DFT results

formula	space group	case	method	remark	⁷³Ge principal hyperfine coupling constant of smallest magnitude [MHz]	⁷³Ge A-tensor principal component (second largest in magnitude) [MHz]	⁷³Ge principal hyperfine coupling constant (largest in magnitude) [MHz]
diamond-cubic Ge	-	V_{Ge}, at the measured lattice, charge -1, spin 1/2, about Cs symmetry, nucleus: Ge with 4 Ge at 2.46 to 2.53 Å, 5.75 Å from the atom with the most spin	HSE	probably depends on the cell's size; sensitive to the k-mesh; the isotropic part lacks core polarization	-15.0	-15.1	-21.0
zinc-blende SiGe	F-43m	interstitial Si, an ordered alloy, charge -1, spin 1/2, about C1 symmetry, nucleus: Ge with 2 Ge at 2.39 to 2.59 Å and 2 Si at 2.53 to 2.55 Å, part of the defect and with the most spin	HSE	the state is in doubt; probably depends on the cell's size; the isotropic part lacks core polarization	9.16	9.36	-16.4